Computed values

Task: estimate the rVV10 result for a neutral vacant Sn site in ordered Sn₀.₅Ge₀.₅Se (No. 31) (simulation box of 32 atoms).
Answer: mean outward relaxation of the nearest neighbours around the defect -0.008 angstrom and largest host-atom relaxation distance 0.585 angstrom

Task: estimate the DFT-PBE result for a neutral As-on-Sb antisite (site 2 of 2) in In₄AsSb₂P (No. 6) (simulation box of 32 atoms).
Answer: mean outward relaxation of the nearest neighbours around the defect -0.128 angstrom and largest host-atom relaxation distance 0.147 angstrom

Q: What does DFT-PBE give for a neutral vacant Mn site in MnFeNi (No. 107) (simulation box of 54 atoms)?
A: The mean outward relaxation of the nearest neighbours around the defect is -0.043 angstrom and the largest host-atom relaxation distance is 0.169 angstrom.

Task: estimate the DFT-PBE result for a neutral O vacancy (site 1 of 2) in NbO2 (I41/a) (24-atom cell).
Answer: mean outward relaxation of the nearest neighbours around the defect -0.041 angstrom and largest host-atom relaxation distance 0.318 angstrom

Task: estimate the DFT-r2SCAN result for a neutral vacant Ta site in BaSrTa₂O₆ (No. 123) (simulation box of 30 atoms).
Answer: mean outward relaxation of the nearest neighbours around the defect 0.158 angstrom and largest host-atom relaxation distance 0.363 angstrom

Task: estimate the DFT-PBE result for a neutral vacant Ge site in ordered Si₀.₅Ge₀.₅ (No. 166) (simulation box of 52 atoms).
Answer: mean outward relaxation of the nearest neighbours around the defect -0.280 angstrom and largest host-atom relaxation distance 0.351 angstrom

Q: What does DFT-r2SCAN give for a neutral vacant B site in CuAl2-type iron hemiboride (simulation box of 24 atoms)?
A: The mean outward relaxation of the nearest neighbours around the defect is -0.015 angstrom and the largest host-atom relaxation distance is 0.089 angstrom.

Task: estimate the DFT-PBEsol result for a neutral vacant Hf site in HfTaSi₂ (No. 166) (simulation box of 28 atoms).
Answer: mean outward relaxation of the nearest neighbours around the defect -0.442 angstrom and largest host-atom relaxation distance 0.621 angstrom

Q: What does DFT-PBE give for a neutral Pb-on-S antisite (site 1 of 2) in BaPbS₂O₈ (No. 26) (simulation box of 24 atoms) (remark: doubtful: the cell, or its vacuum, may be too small for this result)?
A: The mean outward relaxation of the nearest neighbours around the defect is 0.578 angstrom and the largest host-atom relaxation distance is 0.865 angstrom.

Q: What does DFT-PBEsol give for a neutral Cu-on-Mo antisite (next to 8 Al and 2 Cu) in Mo₂CuNiAl₈ (No. 123) (simulation box of 24 atoms)?
A: The mean outward relaxation of the nearest neighbours around the defect is -0.012 angstrom and the largest host-atom relaxation distance is 0.080 angstrom.

Q: What does DFT-PBEsol give for a neutral vacant Sn site (site 3 of 4) in Sn₄GeSeTe₄ (No. 8) (simulation box of 30 atoms)?
A: The mean outward relaxation of the nearest neighbours around the defect is -0.015 angstrom and the largest host-atom relaxation distance is 0.158 angstrom.

Task: estimate the DFT (LDA) result for a neutral vacant Nb site in TiNbO₄ (No. 65) (simulation box of 24 atoms).
Answer: mean outward relaxation of the nearest neighbours around the defect 0.121 angstrom and largest host-atom relaxation distance 0.245 angstrom

Q: What does DFT-PBE give for a neutral C vacancy (next to 3 Hf and 2 Ta) in TaHfC2 (P-6m2) (32-atom cell)?
A: The mean outward relaxation of the nearest neighbours around the defect is 0.018 angstrom and the largest host-atom relaxation distance is 0.139 angstrom.

Task: estimate the DFT-PBEsol result for a neutral Si-on-Ru antisite in FeSi-type ruthenium monosilicide (No. 198) (simulation box of 32 atoms).
Answer: mean outward relaxation of the nearest neighbours around the defect -0.002 angstrom and largest host-atom relaxation distance 0.190 angstrom

Task: estimate the DFT-PBE result for a neutral vacant Se site in ordered PbSe₀.₅Te₀.₅ (No. 166) (simulation box of 32 atoms).
Answer: mean outward relaxation of the nearest neighbours around the defect -0.062 angstrom and largest host-atom relaxation distance 0.088 angstrom

Q: What does DFT-PBEsol give for a neutral vacant Te site (site 5 of 6) in ordered Cd₀.₅Hg₀.₅Te (No. 8) (simulation box of 36 atoms)?
A: The mean outward relaxation of the nearest neighbours around the defect is -0.229 angstrom and the largest host-atom relaxation distance is 2.389 angstrom.

Q: What does PBE+D3(BJ) give for a neutral S-on-W antisite (site 2 of 4) in ordered WS₀.₇₅Se₁.₂₅ (No. 6) (simulation box of 24 atoms)?
A: The mean outward relaxation of the nearest neighbours around the defect is 0.027 angstrom and the largest host-atom relaxation distance is 0.076 angstrom.

Task: estimate the DFT-PBEsol result for a neutral vacant Ti site in HfTiRuN₃ (No. 156) (simulation box of 24 atoms).
Answer: mean outward relaxation of the nearest neighbours around the defect 0.065 angstrom and largest host-atom relaxation distance 0.179 angstrom

Task: estimate the DFT-PBE result for a neutral W vacancy in W2MoGe2Si4 (Imm2) (27-atom cell).
Answer: mean outward relaxation of the nearest neighbours around the defect -0.024 angstrom and largest host-atom relaxation distance 0.122 angstrom

Q: What does DFT-PBEsol give for a neutral vacant W site in tungsten hemiboride (No. 140) (simulation box of 24 atoms)?
A: The mean outward relaxation of the nearest neighbours around the defect is -0.043 angstrom and the largest host-atom relaxation distance is 0.110 angstrom.

Q: What does DFT-PBEsol give for a neutral Ge-on-Si antisite in ordered Ge₁.₅Si₁.₅N₄ (No. 146) (simulation box of 28 atoms)?
A: The mean outward relaxation of the nearest neighbours around the defect is 0.091 angstrom and the largest host-atom relaxation distance is 0.098 angstrom.

Q: What does DFT-PBE give for a neutral vacant O site (site 2 of 4) in titania-B (simulation box of 36 atoms)?
A: The mean outward relaxation of the nearest neighbours around the defect is 0.072 angstrom and the largest host-atom relaxation distance is 0.220 angstrom.

Task: estimate the DFT (LDA) result for a neutral Se vacancy in Pb4SeTe3 (R-3m) (32-atom cell).
Answer: mean outward relaxation of the nearest neighbours around the defect -0.082 angstrom and largest host-atom relaxation distance 0.097 angstrom

Task: estimate the DFT-PBEsol result for a neutral Fe-on-Bi antisite in rhombohedral BiFeO3 (R3c) (30-atom cell).
Answer: mean outward relaxation of the nearest neighbours around the defect -0.223 angstrom and largest host-atom relaxation distance 0.408 angstrom

Task: estimate the DFT-PBE result for a neutral Ga-on-P antisite (next to 3 B and 1 Ga) in GaBP₂ (No. 160) (biaxially strained by +1.6% in the (0001) plane ({111} in cubic notation), cell of 28 atoms).
Answer: mean outward relaxation of the nearest neighbours around the defect 0.114 angstrom and largest host-atom relaxation distance 0.158 angstrom

Q: What does DFT-r2SCAN give for a neutral vacant Y site in YRu₃B₂ (No. 191) (simulation box of 36 atoms)?
A: The mean outward relaxation of the nearest neighbours around the defect is -0.015 angstrom and the largest host-atom relaxation distance is 0.397 angstrom.

Q: What does DFT-PBEsol give for a neutral Ta-on-Fe antisite in TaFeSb (No. 119) (-0.5% biaxial strain in the (001) plane of the ordered structure, 24-atom supercell)?
A: The mean outward relaxation of the nearest neighbours around the defect is 0.107 angstrom and the largest host-atom relaxation distance is 0.137 angstrom.

Task: estimate the rev-vdW-DF2 result for a neutral S-on-Se antisite in Ge2SSe (Pmn21) (32-atom cell).
Answer: mean outward relaxation of the nearest neighbours around the defect -0.083 angstrom and largest host-atom relaxation distance 0.086 angstrom

Q: What does DFT-PBEsol give for a neutral vacant Al site (next to 1 Ag, 6 Al, 1 Co and 3 Cu) in CoAgCu₂Al₆ (No. 156) (simulation box of 30 atoms)?
A: The mean outward relaxation of the nearest neighbours around the defect is -0.095 angstrom and the largest host-atom relaxation distance is 0.319 angstrom.

Q: What does DFT-PBEsol give for a neutral vacant Sn site in zinc-blende Sn₀.₅Ge₀.₅ (simulation box of 32 atoms)?
A: The mean outward relaxation of the nearest neighbours around the defect is -0.598 angstrom and the largest host-atom relaxation distance is 0.598 angstrom.

Task: estimate the DFT-PBE result for a neutral vacant Hf site (site 4 of 4) in Hf₄TiCN₄ (No. 8) (simulation box of 30 atoms).
Answer: mean outward relaxation of the nearest neighbours around the defect 0.072 angstrom and largest host-atom relaxation distance 0.082 angstrom

Task: estimate the DFT-r2SCAN result for a neutral vacant Si site (site 6 of 7) in GeSi₁₁ (No. 25) (simulation box of 24 atoms).
Answer: mean outward relaxation of the nearest neighbours around the defect -0.091 angstrom and largest host-atom relaxation distance 0.216 angstrom